PET-OMat-S (machine-learned potential) predicts that ScGaBN₃ in P3̄m1 has an average volume per atom of 11.0 A^3/atom. GGA-PBEsol gives ZnMnAs in P4/nmm an average volume per atom of 16.4 A^3/atom. revPBE predicts that SnC₇ in P4̄3m (remark: doubtful) has an average electron effective mass of 1.34 m_0. r²SCAN gives AlB2-type HoB₂ (+2% biaxial strain in the (0001) plane) (remark: doubtful) a N(E) within ~0.2 eV of E_F of 0.302 states/eV per atom and a spin polarisation of the electronic states near the Fermi level of -7.38 %.